alpha-Al₂O₃, Si–Y defect pair (Si_Al–Y_Al), lowest formation energy configuration for each q by DD-r²SCAN (remark: not checked against measurements) => lowest diagonal component of the elastic dipole tensor in its principal axes, for charge state +1 and a Fermi level at the valence band edge (positive if it swells the crystal) 14.0 eV, middle eigenvalue of the elastic dipole tensor, charge state +1, EF at the valence band maximum (positive for lattice expansion) 17.9 eV, largest principal elastic dipole component, q = +1, Fermi level referenced to and set at the VBM (positive sign for lattice dilation) 17.9 eV